With r²SCAN+DMFT at 600 K, we obtain for VO (space group Pmmn) (double counting: following, bands: r2scan, kelvin: 600) a DMFT fractional weight of one magnetic ion species in the states at the poorer gap edge of 92 %.